DFT results

r²SCAN run on Ag₅Cu₄ (No. 139) finished: a-axis lattice constant = 2.855 Å, unit-cell edge length c = 32.47 Å, ρ = 9.956 g/cm^3, mean nearest-neighbor separation = 2.648 Å, minimum interatomic distance = 2.469 Å